Formula; System; Theory; Remark; Quadrupole coupling C_Q of ¹⁷O [MHz]
low-density a-InGaZnO4 (ρ = 5.53 g/cm³); O atom (bonded to 2 In, 1 Ga and 1 Zn at 1.85 to 2.39 Å), defect-free, melt-quenched sample 4; r2SCAN with semicore states; "such values missed their lab check; a learned potential made the glass"; -3.33